DFT results

Compound & Space group & System & Functional & Magnetic moment [μB per atom] \\
\hline
PdNi intermetallic & P-6m2, no. 187 & - & LDA & 0.52 \\
EuBi3 intermetallic & P4/mmm, no. 123 & under biaxial strain of +1.5% in the (001) plane & r2SCAN & 0.00 \\
cesium copper cobalt fluoride (CsCuCoF5) & C2/c, no. 15 & - & PBE+U & 0.00 \\
calcium lanthanum vanadium oxide (CaLaVO4) & Aem2, no. 39 & - & r2SCAN & 0.29 \\
EuSnNAs & P3m1, no. 156 & - & PBE & 1.76 \\
FeCo2Pd intermetallic & Pmm2, no. 25 & - & PBEsol & 1.58 \\
KVRe2O8 & P-3m1 & - & PBE+U & 0.17 \\
manganese iodide (MnI2) & - & 2D form & PBEsol & 0.00 \\
Pb2FeTeO6 & Fm-3m, no. 225 & - & PBE & 0.42 \\
vanadium niobium selenide (VNbSe4) & P2_1/c, no. 14 & FM ordering & HSEsol & 0.33 \\
TaCoAl2 intermetallic & Fmmm, no. 69 & - & PBEsol & 0.00 \\
CsFe2SiAs & I4mm & spins ferromagnetic & PBE & 0.49 \\